First-principles data

1. NaCr3O8 (C2/m): DFT (r2SCAN) largest spin moment on one atom 2.395 μB
2. Pb3S2Se (C2/c), As substituting for Se, 1 in 6: SevenNet-l3i5 (machine-learned potential) substitution energy 1.05 eV
3. Sc3BC3, film, in (110) orientation,, approximately 12 Å thick, indexed in the unit cell of the ordered structure: DFT-PBEsol work function 3.85 eV
4. Y16Sc3Al5O36 (yttrium scandium aluminum oxide) (P1): DFT-PBEsol formation energy -3.47 eV/atom
5. MgCd2Cl6, neutral Cl vacancy (next to 1 Cd and 2 Mg) in a sheet, 27-atom cell: hybrid DFT (HSE06) (remark: doubtful) ionization potential 5.53 eV
6. intermetallic Cu2Ag2Al3 (P1): r2SCAN+SOC calculated band gap 0.00 eV
7. orthorhombic MgSiN2 (Pna21), V substituting for Si, 1 in 8: TASK net spin moment of the cell 0.999 μB, largest spin moment on one atom 1.068 μB
8. Rb2CaZn2S4 (C2/m), (010) surface, 5.9 Å film: DFT-PBEsol ionization potential 3.60 eV
9. CdMn2Br6 (cadmium manganese bromide), Se atom occupying a Br lattice site (Se_Br) in a sheet, sublattice concentration 1/24: DFT-PBEsol substitution energy 1.46 eV
10. RhLaPF (P4/nmm): r2SCAN+SOC density of states within about 0.2 eV of the Fermi level 0.365 states/eV per atom
11. intermetallic CoSn(10-10) slab (P63/mmc), 13.3 Å thick: hybrid DFT (HSE06) (remark: doubtful: it includes the strain energy of another functional's geometry) surface energy 1.42 J/m2
12. Ta5Nb3C2N2 (P3m1), neutral Nb vacancy (site 2 of 3), 48-atom cell, from the pure elements: r2SCAN+SOC formation energy 3.11 eV
13. MoO3 (molybdenum oxide) (Pnna), neutral Mo vacancy (V_Mo), in the oxygen-rich limit, using a cell of 32 atoms: DFT (r2SCAN) (remark: doubtful: it includes the strain energy of another functional's geometry) formation energy 3.51 eV
14. Ga6AlP3As4 (Imm2): DFT (LDA) calculated widest gap near the Fermi level 0.986 eV, calculated gap between filled and empty levels 0.986 eV
15. Al3TaLaSr3O12 (Amm2), neutral Sr vacancy (V_Sr) (site 1 of 2), 40-atom simulation cell: DFT-PBEsol density of states within about 0.4 eV of the Fermi level 0.576 states/eV per atom
16. intermetallic Ti5In3 (Cmmm), neutral In vacancy (V_In) (next to 4 In and 8 Ti), 32-atom simulation cell: DFT (r2SCAN) density of states within about 0.4 eV of the Fermi level 1.155 states/eV per atom